Simulation summary

According to PET-OMat-S (machine-learned potential), C3Ge2Sn5 (space group R3m) has an elastic stiffness c11 of 104.9 GPa, an elastic stiffness c12 of 36.32 GPa, an elastic stiffness c13 of 9.07 GPa, an elastic stiffness c33 of 53.76 GPa and an elastic stiffness c44 of -5.16 GPa.
According to rigid-ion Morse (force field), MgO (space group P42/mnm) has an elastic stiffness c11 of 100.2 GPa, an elastic stiffness c12 of 100.7 GPa, an elastic stiffness c13 of 109.4 GPa, an elastic stiffness c33 of 191.0 GPa and an elastic stiffness c44 of 30.74 GPa.
According to PET-OMat-S (machine-learned potential), CdSeSnTe (space group R3m) has an elastic stiffness c11 of 55.02 GPa, an elastic stiffness c12 of 30.04 GPa, an elastic stiffness c13 of 17.69 GPa, an elastic stiffness c33 of 38.34 GPa and an elastic stiffness c44 of 2.62 GPa.
At the SevenNet-0 (machine-learned potential) level, Na2NbO6Ta (space group R-3) shows an elastic stiffness c11 of 230.9 GPa, an elastic stiffness c12 of 79.43 GPa, an elastic stiffness c13 of 83.77 GPa, an elastic stiffness c33 of 222.9 GPa and an elastic stiffness c44 of -7.62 GPa.
According to rVV10, O2SnZn (space group P4mm) has an elastic stiffness c11 of 92.99 GPa, an elastic stiffness c12 of 86.74 GPa, an elastic stiffness c13 of 13.77 GPa, an elastic stiffness c33 of 22.16 GPa and an elastic stiffness c44 of -3.33 GPa.
According to rev-vdW-DF2, GeO2Zn (space group P4mm) (remark: doubtful: the cell is unstable against strain in DFT) has an elastic stiffness c11 of 70.03 GPa, an elastic stiffness c12 of 91.93 GPa, an elastic stiffness c13 of 10.97 GPa, an elastic stiffness c33 of 17.15 GPa and an elastic stiffness c44 of -8.62 GPa.
According to PET-OMat-S (machine-learned potential), PbPd2V (space group Fm-3m) (remark: not the ground state) has an elastic stiffness c11 of 103.0 GPa, an elastic stiffness c12 of 124.8 GPa and an elastic stiffness c44 of 44.79 GPa.
At the PBEsol level, O2SnSr (space group P4mm) (remark: doubtful: the cell is unstable against strain in DFT) shows an elastic stiffness c11 of 83.39 GPa, an elastic stiffness c12 of 98.21 GPa, an elastic stiffness c13 of 38.97 GPa, an elastic stiffness c33 of 24.05 GPa and an elastic stiffness c44 of 26.23 GPa.
At the SevenNet-0 (machine-learned potential) level, Ga2O2Se (space group I4/mmm) shows an elastic stiffness c11 of 190.4 GPa, an elastic stiffness c12 of 138.6 GPa, an elastic stiffness c13 of 58.91 GPa, an elastic stiffness c33 of 178.9 GPa and an elastic stiffness c44 of -25.86 GPa.
According to MACE-MPA-0 (machine-learned potential), CoCuTi6 (space group P-6m2) has an elastic stiffness c11 of -6.77 GPa, an elastic stiffness c12 of 235.6 GPa, an elastic stiffness c13 of 83.53 GPa, an elastic stiffness c33 of 145.3 GPa and an elastic stiffness c44 of -20.07 GPa.
According to PET-OMAD-S (machine-learned potential), Ag2Br2ClCu (space group P3m1) has an elastic stiffness c11 of -173.6 GPa, an elastic stiffness c12 of 292.4 GPa, an elastic stiffness c13 of 49.63 GPa, an elastic stiffness c33 of 75.97 GPa and an elastic stiffness c44 of 8.39 GPa.
According to PET-OMat-S (machine-learned potential), CsCuN2V (space group P-4m2) has an elastic stiffness c11 of 157.0 GPa, an elastic stiffness c12 of 65.91 GPa, an elastic stiffness c13 of 25.50 GPa, an elastic stiffness c33 of 107.8 GPa and an elastic stiffness c44 of -19.35 GPa.
At the PET-OMat-S (machine-learned potential) level, Mg4Sb2Se (space group P4/mmm) shows an elastic stiffness c11 of 79.19 GPa, an elastic stiffness c12 of 14.52 GPa, an elastic stiffness c13 of 16.75 GPa, an elastic stiffness c33 of 101.8 GPa and an elastic stiffness c44 of 21.50 GPa.
According to PET-OMat-S (machine-learned potential), HfHg2MgSe4 (space group P-3m1) has an elastic stiffness c11 of 12.70 GPa, an elastic stiffness c12 of 53.04 GPa, an elastic stiffness c13 of 10.65 GPa, an elastic stiffness c33 of 38.83 GPa and an elastic stiffness c44 of 0.75 GPa.
At the PET-OMat-S (machine-learned potential) level, AlBAsSb (space group R3m) shows an elastic stiffness c11 of 126.3 GPa, an elastic stiffness c12 of 43.67 GPa, an elastic stiffness c13 of 33.12 GPa, an elastic stiffness c33 of 62.04 GPa and an elastic stiffness c44 of -29.46 GPa.
According to PET-OMat-S+D3(BJ) (machine-learned potential), N8Si5Zr (space group I-4) has an elastic stiffness c11 of 73.68 GPa, an elastic stiffness c12 of 454.0 GPa, an elastic stiffness c13 of 180.1 GPa, an elastic stiffness c33 of 246.7 GPa and an elastic stiffness c44 of 112.9 GPa.
According to SevenNet-l3i5 (machine-learned potential), Ag4MgGe (space group P-6m2) has an elastic stiffness c11 of 96.13 GPa, an elastic stiffness c12 of 76.02 GPa, an elastic stiffness c13 of 51.66 GPa, an elastic stiffness c33 of 123.7 GPa and an elastic stiffness c44 of 0.03 GPa.
According to CHGNet 0.3.0 (machine-learned potential), CrIn6O12 (space group R-3) has an elastic stiffness c11 of 131.9 GPa, an elastic stiffness c12 of 126.7 GPa, an elastic stiffness c13 of 88.90 GPa, an elastic stiffness c33 of 161.6 GPa and an elastic stiffness c44 of 37.20 GPa.
At the PET-OMat-S (machine-learned potential) level, N2NbTa (space group P3m1) shows an elastic stiffness c11 of 209.9 GPa, an elastic stiffness c12 of 200.6 GPa, an elastic stiffness c13 of 197.0 GPa, an elastic stiffness c33 of 439.0 GPa and an elastic stiffness c44 of -65.17 GPa.
According to SevenNet-l3i5 (machine-learned potential), CuInF4 (space group R-3m) has an elastic stiffness c11 of 111.7 GPa, an elastic stiffness c12 of 67.90 GPa, an elastic stiffness c13 of 54.13 GPa, an elastic stiffness c33 of 86.51 GPa and an elastic stiffness c44 of -11.99 GPa.
At the PBEsol level, Gd2O3 (space group P-3m1) (on the lattice of La2O3) shows an elastic stiffness c11 of 133.9 GPa, an elastic stiffness c12 of 56.36 GPa, an elastic stiffness c13 of 37.75 GPa, an elastic stiffness c33 of 108.2 GPa, an elastic stiffness c44 of 36.12 GPa and a largest on-site spin moment of 6.811 Bohr magnetons.
At the MACE-MPA-0 (machine-learned potential) level, TiMoSi (space group F-43m) shows an elastic stiffness c11 of 140.3 GPa, an elastic stiffness c12 of 126.9 GPa and an elastic stiffness c44 of -33.94 GPa.
At the MACE-MPA-0 (machine-learned potential) level, C7GeSnV7 (space group P3m1) shows an elastic stiffness c11 of 216.3 GPa, an elastic stiffness c12 of 175.8 GPa, an elastic stiffness c13 of 82.89 GPa, an elastic stiffness c33 of 207.4 GPa and an elastic stiffness c44 of 0.91 GPa.
According to GFN1-xTB (tight binding), bcc Ti (remark: doubtful: the cell is unstable against strain in DFT) has an elastic stiffness c11 of 105.7 GPa, an elastic stiffness c12 of 147.5 GPa and an elastic stiffness c44 of 92.44 GPa.